Computed values

Q: What does PBEsol+D3(BJ) give for AlTeS (space group P21/c) (remark: doubtful: it includes the strain energy of another functional's geometry)?
A: The formation energy is -0.7 eV/atom.

Q: What does PBEsol give for LaPb2TaO6 (space group I4/m)?
A: The formation energy is -2.3 eV/atom.

Q: What does r2SCAN give for CsNaO₄PTl (space group I4̄, #82)?
A: The formation energy is -2.1 eV/atom.

Task: estimate the r2SCAN result for Ta2W4Mo (space group R-3m).
Answer: formation energy -0.1 eV/atom